Simulation summary

Rh4 adsorbed on NH₂-terminated α-cristobalite SiO₂(101) with 4.9 groups per nm², most stable cluster geometry obtained, surface reaction not included / r²SCAN+rVV10 (remark: this method missed its lab check; may include a change of the surface itself; rests on an intact structure that is metastable against reacting with the surface; the surface is metastable, as it has a lower form) / energy per atom to break the cluster up completely into isolated adatoms on the surface 0.76 eV / adatom detachment energy (one atom, final state an isolated adatom) 1.51 eV / E_form per atom (vs. bulk metal) 2.80 eV / cluster binding energy per atom with respect to atoms in vacuum (> 0 if bound) 2.99 eV / fragmentation energy, N → 2 + 2 atoms, both fragments adsorbed 0.78 eV
Ni(NO)(ads) on NiAl(100) with Al termination / optB88-vdW//rev-vdW-DF2 (remark: the same calculation in rev-vdW-DF2 missed its lab check; some starts fell apart, so it may be short-lived) / energy of formation from Ni(s), NH₃(g), H₂O(g) and H₂(g) 1.19 eV
bare ZrN(100), ordered monolayer of the carboxylic acid C7H6O2 (R-COOH → RCOO* + ½ H2, R = phenyl), 4.77 molecules per nm², 2 per cell / rev-vdW-DF2 (remark: not checked against measurements) / SAM formation energy per molecule vs the unfunctionalized surface and gas-phase precursor (negative if exothermic) -3.32 eV / monolayer formation energy per unit area from the uncoated surface and the gas (negative if favourable) -15.8 eV/nm² / bare-substrate work function 2.74 eV
amorphous In-Ga-Zn oxide (In:Ga:Zn = 1:3:6), Zn atom (bonded to 4 O; 3.98 Å from the defect) at interstitial H (charge +1; as a hydroxyl; nearest metals Ga at 2.4 Å, Ga at 2.5 Å, Zn at 2.6 Å, Zn at 2.7 Å and Ga at 2.9 Å) / r2SCAN (remark: such values missed their lab check; a learned potential made the glass) / ⁶⁷Zn quadrupolar coupling constant C_Q 27.3 MHz / quadrupolar asymmetry parameter ηQ 0.26
beta-Si3N4 (P63/m), Al on Si's site next to C on Si's site, net spin 2 μB at charge +1 and 1 μB at charge 0 / HSE06 (remark: the same atoms are lower as another defect; such values missed their lab check) / effective mode energy in charge state +1, one-dimensional +1/0 configuration coordinate 47 meV / Franck–Condon shift dFC in charge state 0, from the geometry of charge state +1 0.93 eV / S (q = 0, from the q = +1 geometry) 16 / effective mode energy in charge state 0, one-dimensional +1/0 configuration coordinate 49 meV / full width at half maximum of the emission band at 0 K for electron capture at charge +1 0.61 eV
Mn in place of one Ru atom 0.8 Å below the stepped Ru(10-15) surface / RPBE on rescaled rev-vdW-DF2 geometries (remark: the same calculation in rev-vdW-DF2 missed its lab check on pure metals; its moment differs between functionals, so its structure may too) / substitutional defect formation energy E_f (μ_Mn from the isolated atom, μ_Ru from the elemental solid) -3.55 eV / E_segr from a like site at 3.9 Å depth to this site (negative if exothermic) -0.30 eV
breaking of the Si-Ge bond in a cluster model of SiGe, Si(OH)₃-Ge(GeH₃)₃, on reaction with F⁻ in the aqueous phase, plus 3 explicit H2O, etchant conc. 1 M, proceeding associatively / r²SCAN-D4/SMD//B3LYP-D4 (remark: this method missed its lab check; the change with temperature is unreliable; ωB97M-V's barriers for Ge and SiGe are far above those from measured etch rates) / log10 of the pseudo-first-order Eyring rate constant per bond in s⁻¹ at 80 °C and 1 mol/L etchant 5.4
GaN (gallium nitride), Zn_Ga–Fe_Ga pair, lowest formation energy configuration for each q / DD-r²SCAN (remark: not checked against measurements) / defect relaxation volume for q = 0 2.0 Å3 / biaxial strain coefficient of the formation energy, (001) plane, tensile strain positive, charge state q = 0 -12 meV/% / minimum ∂E_form/∂ε over orientations, uniaxial tension along [100] with lateral relaxation, charge state 0 -25 meV/% / rate of change of the formation energy with uniaxial-stress tensile strain along [100], q = 0, highest value over orientations 34 meV/%